First-principles data

With HISS, we obtain for Zn on Ga's site next to a vacancy of As in zinc-blende GaAs (F-43m) (net spin 0 μB at charge 0 and 1 μB at charge -1, in a metastable form at charge 0) (remark: one charge is never the lowest (negative U); such barriers missed their lab check, and real ones can be far lower) a classical electron-capture energy barrier from the crossing of the configuration-coordinate curves, initial charge 0 of 0.01 eV, a Marcus barrier for electron capture in charge state 0 of 0.00 eV and a hole capture barrier from Marcus theory (initial charge state -1) of 0.40 eV.

Calculations on a v_Zn center in zincblende ZnS (net spin 0 μB at charge 0 and 1 μB at charge -1) with r²SCAN (remark: the spin is unsure; one charge is never the lowest (negative U); one vibration describes it poorly; less sure for a partly filled level; such barriers missed their lab check, and real ones can be far lower) yield a classical electron-capture energy barrier from the crossing of the configuration-coordinate curves, initial charge 0 of 0.00 eV.

With HSE06, we obtain for vanadium (V, which isn't a vacancy) on Ga's site in beta-Ga2O3 (C2/m) (on the Ga site with 6 O neighbours at a mean 2.00 Å, net spin 1 μB at charge +1 and 2 μB at charge 0) (remark: the host also self-traps holes; such barriers missed their lab check, and real ones can be far lower) a height of the crossing point above the initial-state minimum in the configuration coordinate diagram, hole capture at q = 0 of 0.51 eV and a hole capture barrier from Marcus theory (initial charge state 0) of 0.46 eV.

With HISS, we obtain for the F_i-Al_Si associate in quartz (SiO2) (P3_221, No. 154) (net spin 1 μB at charge -1 and 0 μB at charge -2) (remark: it has rearranged away from the named sites; the pair isn't bound at some charges; from an extrapolated curve; such barriers missed their lab check, and real ones can be far lower) a height of the crossing point above the initial-state minimum in the configuration coordinate diagram, hole capture at q = -2 of 1.07 eV.

Calculations on the Sn_Hf-C_O associate in monoclinic HfO2 (P2_1/c, No. 14) (on the O site with 3 Hf neighbours at a mean 2.08 Å, net spin 1 μB at charge +3 and 0 μB at charge +2) with r²SCAN (remark: it has rearranged away from the named sites; one charge is never the lowest (negative U); such barriers missed their lab check, and real ones can be far lower) yield a classical electron-capture energy barrier from the crossing of the configuration-coordinate curves, initial charge +3 of 0.71 eV and a Marcus barrier for electron capture in charge state +3 of 0.75 eV.

Calculations on a v_Ti center in anatase TiO2 (I4_1/amd, No. 141) (net spin 2 μB at charge 0 and 1 μB at charge -1, in a metastable form at charge -1) with HSE06 (remark: one charge is never the lowest (negative U); from an extrapolated curve; such barriers missed their lab check, and real ones can be far lower) yield a classical electron-capture energy barrier from the crossing of the configuration-coordinate curves, initial charge 0 of 0.02 eV and a Marcus barrier for electron capture in charge state 0 of 0.01 eV.

Calculations on a Sn_Mg center in MgO (net spin 0 μB at charge +2 and 1 μB at charge +1) with HSE06 (remark: one charge is never the lowest (negative U); such barriers missed their lab check, and real ones can be far lower) yield a height of the crossing point above the initial-state minimum in the configuration coordinate diagram, hole capture at q = +1 of 1.57 eV.

Calculations on the Cl_i-C_Si associate in Si (net spin 1 μB at charge 0 and 0 μB at charge -1, in a metastable form at charge 0) with HSE06 (remark: it has rearranged away from the named sites; from an extrapolated curve; such barriers missed their lab check, and real ones can be far lower) yield a height of the crossing point above the initial-state minimum in the configuration coordinate diagram, hole capture at q = -1 of 1.78 eV.

With HSE06, we obtain for Cr on La's site in hexagonal La2O3 (P-3m1) (net spin 4 μB at charge -1 and 5 μB at charge -2, in a metastable form at charge -1) (remark: one charge is never the lowest (negative U); the spin is unsure; the host also self-traps holes; such barriers missed their lab check, and real ones can be far lower) a height of the crossing point above the initial-state minimum in the configuration coordinate diagram, hole capture at q = -2 of 1.90 eV and a hole capture barrier from Marcus theory (initial charge state -2) of 1.79 eV.

Calculations on a Nb_Al center in corundum (Al2O3) (net spin 0 μB at charge +2 and 1 μB at charge +1) with HSE06 (remark: from an extrapolated curve; such barriers missed their lab check, and real ones can be far lower) yield a classical electron-capture energy barrier from the crossing of the configuration-coordinate curves, initial charge +2 of 2.43 eV.

Calculations on a La_Zr center in m-ZrO2 (net spin 2 μB at charge +1 and 1 μB at charge 0) with HISS (remark: the same atoms are lower as another defect; the host also self-traps holes; from an extrapolated curve; such barriers missed their lab check, and real ones can be far lower) yield a height of the crossing point above the initial-state minimum in the configuration coordinate diagram, hole capture at q = 0 of 0.05 eV and a hole capture barrier from Marcus theory (initial charge state 0) of 0.06 eV.

With r²SCAN, we obtain for a N_O center in rutile SnO2 (P4_2/mnm, No. 136) (net spin 2 μB at charge +3 and 1 μB at charge +2) (remark: it has rearranged away from the named sites; one charge is never the lowest (negative U); one charge would lose its carrier to a band; from an extrapolated curve; such barriers missed their lab check, and real ones can be far lower) a classical electron-capture energy barrier from the crossing of the configuration-coordinate curves, initial charge +3 of 0.04 eV, a Marcus barrier for electron capture in charge state +3 of 0.05 eV and a hole capture barrier from Marcus theory (initial charge state +2) of 0.41 eV.

Calculations on the v_Al-C_N associate in AlN (net spin 1 μB at charge +3 and 0 μB at charge +2) with HSE06 (remark: it has rearranged away from the named sites; the same atoms are lower as another defect; an unsure charge correction; the carrier moves to other atoms on the way, and a lower barrier may exist; such barriers missed their lab check, and real ones can be far lower) yield a height of the crossing point above the initial-state minimum in the configuration coordinate diagram, hole capture at q = +2 of 0.00 eV and a hole capture barrier from Marcus theory (initial charge state +2) of 0.00 eV.

With DD-r2SCAN, we obtain for Ge on Si's site next to S on C's site in 4H-SiC (P63mc) (on the hexagonal site of C and the hexagonal site of Si, net spin 1 μB at charge +1 and 0 μB at charge 0) (remark: the pair isn't bound at some charges; from an extrapolated curve; such barriers missed their lab check, and real ones can be far lower) a height of the crossing point above the initial-state minimum in the configuration coordinate diagram, hole capture at q = 0 of 2.42 eV.

Calculations on a Tc_In center in bixbyite In2O3 (on the In site with 6 O neighbours at a mean 2.19 Å, net spin 1 μB at charge +3 and 2 μB at charge +2) with DD-r2SCAN (remark: from an extrapolated curve; such barriers missed their lab check, and real ones can be far lower) yield a classical electron-capture energy barrier from the crossing of the configuration-coordinate curves, initial charge +3 of 0.43 eV.

With DD-r2SCAN, we obtain for a v_In center in InGaZnO4 (P2/m, No. 10) (with its cations ordered, on the In site with 6 O neighbours at a mean 2.19 Å, net spin 1 μB at charge 0 and 2 μB at charge -1, in a metastable form at charge 0) (remark: may be a broken-symmetry spin state; one charge is never the lowest (negative U); the carrier's state changes on the way, so the curve is extrapolated; from an extrapolated curve; such barriers missed their lab check, and real ones can be far lower) a classical electron-capture energy barrier from the crossing of the configuration-coordinate curves, initial charge 0 of 0.36 eV.

Calculations on a vacancy of La in rhombohedral LaAlO3 (R-3c) (net spin 2 μB at charge -1 and 1 μB at charge -2) with HSE06 (remark: the carrier changes its orbital on the way; from an extrapolated curve; such barriers missed their lab check, and real ones can be far lower) yield a height of the crossing point above the initial-state minimum in the configuration coordinate diagram, hole capture at q = -2 of 0.04 eV and a hole capture barrier from Marcus theory (initial charge state -2) of 0.05 eV.

Calculations on the v_N-B_Ga associate in GaN (net spin 0 μB at charge +3 and 1 μB at charge +2) with DD-r2SCAN (remark: one charge is never the lowest (negative U); from an extrapolated curve; such barriers missed their lab check, and real ones can be far lower) yield a classical electron-capture energy barrier from the crossing of the configuration-coordinate curves, initial charge +3 of 0.67 eV.

Calculations on a Sn_Zn center in ZnO (net spin 0 μB at charge +2 and 1 μB at charge +1) with HSE06 (remark: from an extrapolated curve; such barriers missed their lab check, and real ones can be far lower) yield a classical electron-capture energy barrier from the crossing of the configuration-coordinate curves, initial charge +2 of 0.01 eV, a Marcus barrier for electron capture in charge state +2 of 0.03 eV, a height of the crossing point above the initial-state minimum in the configuration coordinate diagram, hole capture at q = +1 of 0.84 eV and a hole capture barrier from Marcus theory (initial charge state +1) of 2.06 eV.

Calculations on Y on Zr's site next to a vacancy of O in HfZrO4 (Pc) (on the O site with 1 Hf + 2 Zr neighbours at a mean 2.11 Å, net spin 1 μB at charge -2 and 0 μB at charge -3) with DD-r2SCAN (remark: one charge is never the lowest (negative U); the pair isn't bound at some charges; such barriers missed their lab check, and real ones can be far lower) yield a classical electron-capture energy barrier from the crossing of the configuration-coordinate curves, initial charge -2 of 0.01 eV and a Marcus barrier for electron capture in charge state -2 of 0.02 eV.

With HISS, we obtain for a Zn_Y center in cubic Y2O3 (on the Y site with 6 O neighbours at a mean 2.28 Å, net spin 1 μB at charge -2 and 0 μB at charge -3) (remark: it has rearranged away from the named sites; one charge is never the lowest (negative U); such barriers missed their lab check, and real ones can be far lower) a classical electron-capture energy barrier from the crossing of the configuration-coordinate curves, initial charge -2 of 0.19 eV and a Marcus barrier for electron capture in charge state -2 of 0.16 eV.

With HSE06, we obtain for a La_Ca center in fluorite CaF2 (net spin 1 μB at charge 0 and 0 μB at charge -1, in a metastable form at charge 0) (remark: such barriers missed their lab check, and real ones can be far lower) a classical electron-capture energy barrier from the crossing of the configuration-coordinate curves, initial charge 0 of 0.02 eV and a Marcus barrier for electron capture in charge state 0 of 0.02 eV.

Calculations on the C_Si-B_Si associate in β-Si3N4 (P6_3/m, No. 176) (net spin 0 μB at charge -1 and 1 μB at charge -2) with r²SCAN (remark: the pair isn't bound at some charges; from an extrapolated curve; such barriers missed their lab check, and real ones can be far lower) yield a classical electron-capture energy barrier from the crossing of the configuration-coordinate curves, initial charge -1 of 0.13 eV.

Calculations on the C_Ge-As_Ge associate in Ge (net spin 0 μB at charge +1 and 1 μB at charge 0) with HISS (remark: a lower electronic state was found; the pair isn't bound at some charges; one vibration describes it poorly; from an extrapolated curve; such barriers missed their lab check, and real ones can be far lower) yield a classical electron-capture energy barrier from the crossing of the configuration-coordinate curves, initial charge +1 of 0.00 eV, a Marcus barrier for electron capture in charge state +1 of 0.00 eV and a hole capture barrier from Marcus theory (initial charge state 0) of 0.04 eV.

With DD-r2SCAN, we obtain for a Co_Hf center in hafnon (HfSiO4) (net spin 6 μB at charge +1 and 5 μB at charge 0) (remark: the same atoms are lower as another defect; the spin is unsure; a real capture probably passes through an excited state; from an extrapolated curve; such barriers missed their lab check, and real ones can be far lower) a height of the crossing point above the initial-state minimum in the configuration coordinate diagram, hole capture at q = 0 of 0.01 eV and a hole capture barrier from Marcus theory (initial charge state 0) of 0.01 eV.

With HISS, we obtain for a N_B center in hexagonal BN (net spin 0 μB at charge +2 and 1 μB at charge +1) (remark: such barriers missed their lab check, and real ones can be far lower) a height of the crossing point above the initial-state minimum in the configuration coordinate diagram, hole capture at q = +1 of 0.01 eV and a hole capture barrier from Marcus theory (initial charge state +1) of 0.01 eV.